gas-phase ligand exchange Sc(N(CH3)2)3 + AlCl3 → Sc(N(CH3)2)2Cl + Al(N(CH3)2)Cl2
functional: collision theory for hard spheres 5 Å across
remark: not checked against measurements; no saddle was found, and the real rate may be far lower; the pair may be trapped as a complex
upper bound on log10 k_HPL at 100 °C (k in cm³/molecule/s): -9.6
upper bound on log10 k_HPL at 200 °C (k in cm³/molecule/s): -9.5
upper bound on log10 k_HPL at 300 °C (k in cm³/molecule/s): -9.5
upper bound on log10 k_HPL at 400 °C (k in cm³/molecule/s): -9.5

Ca+Sn co-substituted GaN in the zinc blende structure (cation site fractions: Ca 8.33%, Sn 8.33%), fully relaxed, single Ga₄₀Ca₄Sn₄N₄₈ SQS
functional: r2SCAN+rVV10
remark: not checked against measurements
ΔE vs. wurtzite (B4): 15.4 meV per formula unit

Si (001) (2×1 phase, H-capped elsewhere), band of the antisymmetric deformation of GeH3 bonded to Si (mixed with the antisymmetric deformation of GeH3 bonded to Sn; 2 modes per cell) at the reacting site after the step Ge2H6(g) → GeH3* + GeH3* (at the two atoms of one dimer (bare Si and bare Sn)), cell covering 2.4 square nanometres
functional: r2SCAN+rVV10
remark: the product may have lower forms
proportion of the band due to the named motion: 70 %

a-GaZnO (Ga:Zn = 1:5), Zn atom (bonded to 4 O; 3.83 Å from the defect) at an O vacancy (charge +2; the missing O was bonded to 4 Zn; nearest metals Zn at 2.3 Å, Zn at 2.4 Å, Zn at 2.6 Å, Zn at 3.3 Å and Zn at 3.4 Å)
functional: r²SCAN
remark: not checked against measurements; a learned potential made the glass; without the cell's charged background, about 0.2 eV higher per unit of positive charge; with the core hole its sign may differ
Zn 1s binding energy shift without final-state effects, relative to the Zn average in the defect-free film: -0.18 eV
initial-state contribution to the Zn 1s binding energy shift, referenced to the same atom with no defect present: 0.11 eV

otherwise clean (112̄0)-oriented GaN surface, reaction N2H4(g) + C2H5* → N2H3* + C2H6(g) (exchange with a surface group; the molecule's H atom bonds to the surface group's C atom, and the rest of the molecule stays on the surface) at a surface Ga atom, neighbouring N atom carrying H, lateral cell area 1.14 nm²
functional: r2SCAN+rVV10
remark: not checked against measurements
E_a (relative to the adsorbed state): 1.67 eV
apparent activation energy (TS relative to the separated reactants): -0.46 eV
reverse barrier height with respect to the products in their adsorbed state: 0.55 eV

adsorbed niobium cluster of 4 atoms on clean monoclinic HfO₂(1̄11), lowest-energy isomer identified, without surface reaction
functional: rev-vdW-DF2
remark: the same calculation in r2SCAN+rVV10 missed its lab check; the program warned about an electronic state
mean adsorption energy per atom relative to free atoms (positive = exothermic): 5.27 eV

amorphous multicomponent oxide with In, Ga and Zn cations in a mole ratio of 2:1:2, O atom (bonded to 2 In, 1 Ga and 1 Zn; 3.81 Å from the defect) at interstitial H (charge +1; as a hydroxyl; nearest metals Ga at 2.4 Å, Zn at 2.4 Å, Ga at 2.9 Å, Zn at 3.0 Å and In at 3.3 Å)
functional: LAK on r2SCAN geometries
remark: such values missed their lab check; a learned potential made the glass
¹⁷O quadrupolar coupling constant C_Q: 2.74 MHz

reaction SiCl4* → SiCl3* + Cl* on Si-terminated MnP-type RhSi(011) (axes b < a < c) precovered with 3.8 CH2CHCH2 per nm², 1.58 nm² of surface per periodic cell
functional: harmonic transition-state theory on r2SCAN+rVV10//rev-vdW-DF2
remark: the same calculation in rev-vdW-DF2 missed its lab check on clean surfaces' barriers; the layer rearranges into a lower form than its reference; counts from the reactant's rearranged layer; the top may be too high, as its layer is in a higher form than the reactant's; the barrier may be too low, as DFT didn't follow the whole path; may be too fast, as any rise to the separated fragments isn't counted
log10(k_1/s⁻¹), forward step, T = 200 °C: -7.4
log10(k_1/s⁻¹), forward step, T = 300 °C: -3.7
log10(k_1/s⁻¹), forward step, T = 400 °C: -1.1

clean In₀.₅Ga₀.₅As(110) surface, recoil ejection of Ga from the surface, Ga atom 0.84 Å below the topmost atom, with 3 Ga-As bonds to the surface, recoil along the outward surface normal, 1.46 nm² cell, 0 K
functional: r²SCAN
remark: not checked against measurements
energy required to fully detach neutral Ga without re-optimisation of any atomic positions: 5.85 eV

gas-phase dissociative ionization e⁻ + Cu(nacnac)(CNMe) → Cu(nacnac)⁺ + CNMe + 2 e⁻, CNMe: methyl isocyanide, nacnac: N,N'-dimethyl-2,4-pentanediiminato
functional: PBE0-D3(BJ)//ωB97X-D3(BJ)
remark: not checked against measurements
thermodynamic threshold energy at 0 K: 8.17 eV

amorphous multicomponent oxide with In, Ga and Zn cations in a mole ratio of 1:3:6, Ga atom (bonded to 4 O; 3.70 Å from the defect) at an O vacancy holding two H (charge +2; as one H on metal and a hydroxyl; the missing O was bonded to 4 Zn; nearest metals Zn at 1.8 Å, Zn at 2.1 Å, Zn at 2.7 Å, Zn at 2.9 Å and Ga at 3.5 Å)
functional: LAK on r2SCAN geometries
remark: such values missed their lab check; a learned potential made the glass; the sign means little, as η is near 1
gallium-71 quadrupolar coupling C_Q: 11.0 MHz

reactant complex of the gas-phase insertion ScCp2Cl + SiH2 → Sc(SiH2Cl)Cp2, S = 0
functional: ωB97M-V//ωB97X-D3(BJ)
remark: not checked against measurements
relative enthalpy at 298 K (vs. separated reactants): -102.1 kJ mol⁻¹

HCHO adsorbed on Ir(111) precovered with 1.9 hfac per nm², 1.61 nm² cell, hfac: hexafluoroacetylacetonate
functional: rev-vdW-DF2
shortest interfacial C–Ir bond, adsorbate C to surface Ir: 2.11 Å
shortest interfacial O–Ir bond, adsorbate O to surface Ir: 2.17 Å
carbon–hydrogen bond length in the adsorbate: 1.10 Å
carbon–oxygen bond length in the adsorbate: 1.42 Å

β-Si3N4(0001) with 6.0 OH and 6.0 NH per nm², after adsorbing 2.7 HCl per nm², 1.50 nm² cell
functional: r2SCAN+rVV10
remark: a rebuilt layer, which a real surface needn't reach; the starting surface has a lower form
mean Bader charge of lifted surface Si bonded to 2 Cl from the added atoms, before modification: 3.25 e
mean Bader charge after the modification, lifted surface Si bonded to 2 Cl of the added atoms: 3.21 e

loss of one H atom from adsorbed CH₂CC to the Hf/N-terminated HfN(100) surface, leaving CHCC* and H*
functional: optB88-vdW//rev-vdW-DF2
remark: not checked against measurements
reaction energy for separately adsorbed reactants and products: 0.28 eV

bare Cu(100) surface, reaction N2H4 → NHNH2* + H* (dissociative adsorption), cell cross-section 1.01 nm² parallel to the surface
functional: r2SCAN+rVV10
remark: this method missed its lab check on barriers
E_a (relative to the adsorbed state): 1.05 eV
apparent activation energy (TS relative to the separated reactants): -0.17 eV
E_a,rev: 1.09 eV